Computed values

formula, space group, system, functional, remark, substitution energy E_sub [eV]
purple plague (AuAl2), Fm-3m, "Sb substituting for Al, 1 in 16", SCAN, doubtful: it includes the strain energy of another functional's geometry, 1.5